Task: estimate the DFT-r2SCAN result for InNbB2O6 [Pmn21].
Answer: Nb quadrupolar coupling magnitude 23.8 MHz, highest Nb NQR frequency 3.95 MHz, main component V$_{zz}$ of the EFG tensor at B 2.54 ×10²¹ V/m², EFG asymmetry parameter η at the B site 0.27, B quadrupolar coupling magnitude 2.49 MHz and highest B NQR frequency 1.26 MHz

Task: estimate the r2SCAN+rVV10 result for InZrS2 [R-3m].
Answer: Zr quadrupolar coupling magnitude 11.8 MHz, highest Zr NQR frequency 3.54 MHz, main component V$_{zz}$ of the EFG tensor at S 2.98 ×10²¹ V/m², EFG asymmetry parameter η at the S site 0.00, S quadrupolar coupling magnitude 4.99 MHz and highest S NQR frequency 2.50 MHz

Q: What does DFT-r2SCAN give for Ca2Pt4AlSn3 [P-4m2]?
A: The Al quadrupolar coupling magnitude is 2.84 MHz and the highest Al NQR frequency is 0.852 MHz.

Task: estimate the DFT-r2SCAN result for CsLa(SeO4)2 [P-3].
Answer: La quadrupolar coupling magnitude 39.2 MHz, highest La NQR frequency 8.41 MHz, main component V$_{zz}$ of the EFG tensor at Se -6.05 ×10²¹ V/m² and EFG asymmetry parameter η at the Se site 0.00

Task: estimate the r2SCAN+rVV10 result for Tl$_2$PbHfSe$_4$ [C2/c].
Answer: Hf quadrupolar coupling magnitude 121 MHz and highest Hf NQR frequency 23.3 MHz

Task: estimate the DFT-r2SCAN result for Th$_2$Re$_2$Si$_2$C [C2/m].
Answer: Re quadrupolar coupling magnitude 781 MHz, highest Re NQR frequency 219 MHz, main component V$_{zz}$ of the EFG tensor at Si 3.91 ×10²¹ V/m², EFG asymmetry parameter η at the Si site 0.60, main component V$_{zz}$ of the EFG tensor at C -3.47 ×10²¹ V/m² and EFG asymmetry parameter η at the C site 0.27

Q: What does DFT-r2SCAN give for CrPt$_5$Sb [P4/mmm]?
A: The Sb quadrupolar coupling magnitude is 57.0 MHz and the highest Sb NQR frequency is 17.1 MHz.

Q: What does DFT-r2SCAN give for BaTiSeS$_2$ [C222$_1$]?
A: The S quadrupolar coupling magnitude is 6.33 MHz and the highest S NQR frequency is 3.17 MHz.

Task: estimate the DFT-r2SCAN result for Ba$_2$Sr$_2$Ag$_3$ [C2/m].
Answer: Sr quadrupolar coupling magnitude 41.8 MHz and highest Sr NQR frequency 6.46 MHz

Task: estimate the DFT-r2SCAN result for Sc$_2$MnFeGe$_2$ [Ibam].
Answer: Mn quadrupolar coupling magnitude 15.3 MHz, highest Mn NQR frequency 4.25 MHz, main component V$_{zz}$ of the EFG tensor at Fe -3.48 ×10²¹ V/m², EFG asymmetry parameter η at the Fe site 0.37, main component V$_{zz}$ of the EFG tensor at Ge 2.02 ×10²¹ V/m² and EFG asymmetry parameter η at the Ge site 0.28

Task: estimate the DFT-r2SCAN result for AlNbO$_4$ [P2/c].
Answer: Nb quadrupolar coupling magnitude 90.8 MHz and highest Nb NQR frequency 15.1 MHz

Task: estimate the DFT-r2SCAN result for TiMoB$_2$ [Amm2].
Answer: Mo quadrupolar coupling magnitude 2.50 MHz and highest Mo NQR frequency 0.725 MHz

Task: estimate the DFT-r2SCAN result for 6H-Ba$_3$SrTa$_2$O$_9$.
Answer: Ta quadrupolar coupling magnitude 1101 MHz and highest Ta NQR frequency 236 MHz

Q: What does DFT-r2SCAN give for Cu$_2$Au$_5$Al [Pbam]?
A: The Al quadrupolar coupling magnitude is 3.20 MHz and the highest Al NQR frequency is 0.890 MHz.

Q: What does r2SCAN+U give for ZrTiMoO6 [Pc]?
A: The Ti quadrupolar coupling magnitude is 13.9 MHz, the highest Ti NQR frequency is 2.91 MHz, the main component V$_{zz}$ of the EFG tensor at Mo is -10.7 ×10²¹ V/m², the EFG asymmetry parameter η at the Mo site is 0.23, the Mo quadrupolar coupling magnitude is 5.70 MHz and the highest Mo NQR frequency is 1.69 MHz.

Q: What does r2SCAN+rVV10 give for C4H10Cl2GaN [P21/c]?
A: The Ga quadrupolar coupling magnitude is 14.6 MHz and the highest Ga NQR frequency is 8.26 MHz.